{"formula": "clean TiN(100) versus amorphous Al2O3 with a surface OH density of 7.2 per nm²", "case": "initial uptake of bis(ethylbenzene)molybdenum after the inhibitor 3-hexyne (100 Pa; a full layer wherever it stays), precursor at 10 Pa", "xc": "transition-state theory on rev-vdW-DF2//r2SCAN+rVV10 (no better than guessing on published processes)", "remark": "this method missed its lab check on sticking probabilities; first steps on ideal surfaces, not a film's selectivity; one patch of a glass that a learned potential made; the limits are for a further step that takes 1 s or no time; the slab has a lower form; this approach missed its lab check on selectivity; uptake on Al2O3 may be too low; uptake on TiN(100) may be too low", "lower limit of log10 of the uptake rate on TiN(100) over that on Al2O3 (250 °C)": 3.9, "upper limit of log10 of the uptake rate on TiN(100) over that on Al2O3 (250 °C)": 7.3}